Formula, Case, Functional, Remark, Result
a free-standing (110) film of 8 cation layers cut from monoclinic (P21/c) Hf0.5Zr0.5O2, "Hf and Zr in alternate planes, with 3 HCl taken up on each face per 38 Å² cell", PBEsol on r²SCAN+rVV10 geometries, not checked against measurements, "E_surf (mean of both faces, relative to the crystal and free HCl at 0 K) -0.28 J/m2; total energy referenced to the bulk monoclinic (P21/c) crystal and isolated HCl molecules at T = 0 K -83.7 meV per cation; polymorph energy of the bulk from which the slab was cut, measured from the monoclinic (P21/c) bulk 0.1 meV per cation; integral adsorption energy per HCl, starting from the uncovered film (negative for exothermic uptake) -1.376 eV"
a free-standing (001) film of 6 cation layers cut from antipolar orthorhombic (Pbca) ZrO2, "indexed on a 10.1 × 5.3 × 5.1 Å cell, with 2 × (O replaced by NH) on each face per 53 Å² cell", PBEsol on r²SCAN+rVV10 geometries, not checked against measurements, "E_surf (mean of both faces, relative to the crystal and free NH3 and H2O at 0 K) 2.27 J/m2; formation energy relative to bulk monoclinic P21/c and gas-phase NH3 and H2O at 0 K 667.9 meV per cation; polymorph energy of the bulk from which the slab was cut, measured from the monoclinic (P21/c) bulk 41.0 meV per cation"
a free-standing (010) film of 10 cation layers cut from θ (C2/m) Al2O3, "indexed on a 11.8 × 2.9 × 5.6 Å cell, with 3 HF taken up on each face per 64 Å² cell", PBEsol on r²SCAN+rVV10 geometries, not checked against measurements, "E_surf (mean of both faces, relative to the crystal and free HF at 0 K) 0.17 J/m2; energy relative to bulk corundum (α phase, R-3c) and isolated HF at 0 K 128.8 meV per cation; relative energy of the source crystal with respect to bulk corundum-type α (R-3c) 94.7 meV per cation; integral adsorption energy per HF, starting from the uncovered film (negative for exothermic uptake) -2.132 eV"